crystal & case & method & remark & result \\
\hline
the gas-phase reaction ZnCl(OEt) → ZnCl + OEt & - & r²SCAN-D4//PBE0-D3(BJ) & not checked against measurements & bond dissociation enthalpy (BDE) at 298 K 323.5 kJ/mol \\
gas-phase reaction TiCp(NH2)3 → TiCp(NH2)2 + NH2 & - & CCSD(T)//PBE0-D3(BJ) & not checked against measurements & bond dissociation enthalpy (BDE) at 298 K 322.9 kJ/mol \\
gas-phase reaction TiF4(NCMe) → TiF4 + MeCN & NCMe: acetonitrile & ωB97M(2)//PBE0-D3(BJ) & not checked against measurements & bond dissociation enthalpy (BDE) at 298 K 48.9 kJ/mol \\
the gas-phase reaction Te(NCO)2 → Te(NCO) + NCO & - & ωB97M-V//PBE0-D3(BJ) & not checked against measurements & bond dissociation enthalpy (BDE) at 298 K 240.3 kJ/mol; Gibbs free energy of reaction at 298 K and 1 bar 195 kJ/mol; Gibbs free energy of reaction at 500 K and 1 bar 162 kJ/mol; Gibbs free energy of reaction at 700 K and 1 bar 129 kJ/mol \\
gas-phase reaction ZnMe(dmae) → ZnMe + dmae & dmae: 2-dimethylaminoethoxo & ωB97M-V//PBE0-D3(BJ) & not checked against measurements; unsure, as CCSD(T) disagrees & bond dissociation enthalpy (BDE) at 298 K 407.5 kJ/mol; Gibbs free energy of reaction at 298 K and 1 bar 355 kJ/mol; Gibbs free energy of reaction at 500 K and 1 bar 317 kJ/mol; Gibbs free energy of reaction at 700 K and 1 bar 280 kJ/mol \\
the gas-phase reaction AlMe3(C2H4) → AlMe3 + C2H4 & - & r²SCAN-D4//PBE0-D3(BJ) & this method missed its lab check; a ligand is only loosely held & bond dissociation enthalpy (BDE) at 298 K 34.7 kJ/mol \\
the gas-phase reaction Ir(acac)(chd) → Ir(acac) + chd & acac: acetylacetonato, chd: 1,3-cyclohexadiene & CCSD(T)//PBE0-D3(BJ) & not checked against measurements & bond dissociation enthalpy (BDE) at 298 K 416.9 kJ/mol \\
gas-phase reaction SnCl4(PMe3) → SnCl4 + PMe3 & - & CCSD(T)//PBE0-D3(BJ) & not checked against measurements & bond dissociation enthalpy (BDE) at 298 K 76.3 kJ/mol \\
the gas-phase reaction Ni(EtCp)2 → Ni(EtCp) + EtCp & - & ωB97M(2)//PBE0-D3(BJ) & not checked against measurements & bond dissociation enthalpy (BDE) at 298 K 369.3 kJ/mol \\
the gas-phase reaction IrF2 → IrF + F & - & r²SCAN-D4//PBE0-D3(BJ) & not checked against measurements; spin-orbit coupling is treated only roughly & bond dissociation enthalpy (BDE) at 298 K 504.1 kJ/mol \\
the gas-phase reaction Ti(CF3)(NMe2)3 → Ti(NMe2)3 + CF3 & - & ωB97M-V//PBE0-D3(BJ) & - & bond dissociation enthalpy (BDE) at 298 K 301.4 kJ/mol; Gibbs free energy of reaction at 298 K and 1 bar 246 kJ/mol; Gibbs free energy of reaction at 500 K and 1 bar 207 kJ/mol; Gibbs free energy of reaction at 700 K and 1 bar 170 kJ/mol \\
the gas-phase reaction Ru(EtCp)Et(CO)2 → Ru(EtCp)Et(CO) + CO & - & r²SCAN-D4//PBE0-D3(BJ) & this method missed its lab check & bond dissociation enthalpy (BDE) at 298 K 172.5 kJ/mol \\